First-principles data

| crystal | symmetry | functional | result |
|---|---|---|---|
| CuLiCs2H4 | Fddd | r2SCAN | V/N 19.9 A^3/atom |
| Y8CP3S4 | R-3m | r2SCAN | color coordinate L* 54; CIELAB a* -7; CIELAB b* (+ yellow, − blue) -4; C* value in CIELAB color space 8 |
| Bi3O4F | R-3m | r2SCAN | average Bader volume of Bi 18.5 Å3; average Bader volume of O 14.1 Å3; average Bader volume of F 13.7 Å3 |
| Ca2LaCBi | P4/mmm | r2SCAN+rVV10 | Ca–C nearest-neighbor distance 2.52 angstrom; La–C nearest-neighbor distance 2.55 angstrom; La–Bi nearest-neighbor distance 3.57 angstrom |
| Ga3Co8Mn4Si | R-3m | r2SCAN | electron occupation of the 4p subshell per gallium atom 2.7; gallium 4p band centre (filled states only, Fermi level at zero) -3.74 eV; electron occupation of the 3p subshell per silicon atom 3.2; silicon 3p band centre (filled states only, Fermi level at zero) -4.53 eV |
| Sc4SeS5 | C2/m | r2SCAN | theoretical direct band gap deformation potential ∂E_g,dir/∂ln V 3.76 eV; bulk modulus under hydrostatic loading 52.9 GPa |
| ZnAu2Sr2 | Immm | r2SCAN | interband imaginary permittivity ε″ at 0.5 eV 69; interband imaginary permittivity ε″ at 0.75 eV 45; interband imaginary permittivity ε″ at 1 eV 34; interband imaginary permittivity ε″ at 1.25 eV 27; interband imaginary permittivity ε″ at 1.5 eV 25; interband imaginary permittivity ε″ at 2 eV 8.7 |
| GdWO4I | C2/m | r2SCAN | electron effective mass 4.60 m₀ |